First-principles data

## CdTe (F-43m) with I on 6.25% of the Te sites (9.0×10²⁰ cm⁻³), periodic array of neutral dopants, at the undoped r2SCAN+rVV10 lattice, no spin-orbit coupling
TASK on r²SCAN geometries results
remark: the same calculation in HSE06 missed its lab check
calculated change in the band gap (undoped host with as many electrons in jellium): -0.057 eV